First-principles data

1. an O vacancy with added NH near the interface of amorphous SiO2 on amorphous InGaZnO4 (model 2), 2.3 Å into the amorphous InGaZnO4 from interface 1: HSE06 (remark: one site in one model; includes a wider rearrangement of the stack; not checked against measurements) BE relative to a free NH radical (positive = bound), charge state 0 initial and final 5.11 eV
2. pristine (-111) facet of m-ZrO2, N atom (bonded to H and 2 Si, and to Zr of the surface; donating an H bond to O) of intact adsorbed SiMe3(NHSiMe3), coverage = 0.75/nm2: r²SCAN ΔSCF on r²SCAN+rVV10 geometries (remark: its lab check passed, but had no case like this; at best metastable, as a reacted form is lower) EB(N 1s) (adsorbate-free surface E_vac = 0, calibrated to one experimental line) 403.27 eV